Within r2SCAN+rVV10, the band of the Si-O stretch of OH bonded to Si (mixed with the motion of the slab's own bonds; the lower in wavenumber of 2 such; one mode per cell) at the reacting site after the step O-SiMe3* + AlMe2(OiPr) → O-AlMe(OiPr)* + SiMe4 (earlier: SiMe3(NMe2) binds at O-H and loses NMe2 as HNMe2) on α-cristobalite SiO2(101) with 4.9 single silanols per nm² (1.6 nm² cell) (remark: not checked against measurements; the product may have lower forms) is found to have an IR band intensity per simulation cell (electric field along the surface normal) of 62 km/mol.